Computed values

Q: What does mBJ give for n-decane (C10H22) (at 1.5 GPa) (remark: doubtful)?
A: The direction-averaged hole mass mh (harmonic mean) is 4.243 m0.